DFT results

At the DFT-LDA level, AgCuGa2SeSTe2 [No. 1] shows an ω_max(Γ) of the simulation cell of 320.1 1/cm.

According to DFT (PBEsol), Cs2RbKCl2F2 [No. 10] has an ω_max(Γ) of the simulation cell of 201.7 1/cm.

According to PET-OMat-S (machine-learned potential), TaCo3Al2 [No. 123] has an ω_max(Γ) of the simulation cell of 385.8 1/cm.

At the r2SCAN meta-GGA level, BaNbNO2 [No. 99] shows an ω_max(Γ) of the simulation cell of 926.8 1/cm.

According to r2SCAN+rVV10, CaGeCl4 [No. 12] has an ω_max(Γ) of the simulation cell of 282.4 1/cm.

At the r2SCAN meta-GGA level, SiGeO4 [No. 1] shows an ω_max(Γ) of the simulation cell of 1128 1/cm and a GeO2–SiO2 mixing energy (C2 endmembers as reference) of 11.27 meV per atom.

According to r2SCAN+D3(BJ), BaSrZrPdO6 [F-43m] has an ω_max(Γ) of the simulation cell of 796.5 1/cm.

At the DFT (PBEsol) level, La2Se2Po [No. 12] shows an ω_max(Γ) of the simulation cell of 173.5 1/cm.

According to HSE06 hybrid DFT, Cu2GaBTeSe3 [No. 1] has an ω_max(Γ) of the simulation cell of 563.2 1/cm and a Cu2GaBSe4–Cu2GaBTe4 mixing energy (I-4 endmembers as reference) of 15.51 meV per atom.

According to PET-OMat-S (machine-learned potential), K2LiScI6 [No. 87] has an ω_max(Γ) of the simulation cell of 210.5 1/cm.

At the r2SCAN meta-GGA level, Mg4Cu4As3P [No. 107] shows an ω_max(Γ) of the simulation cell of 293.6 1/cm and a MgCuAs–MgCuP mixing energy (P4/nmm endmembers as reference) of 2.805 meV per atom.

At the r2SCAN meta-GGA level, magnesium metastannate [No. 63] shows an ω_max(Γ) of the simulation cell of 683.0 1/cm.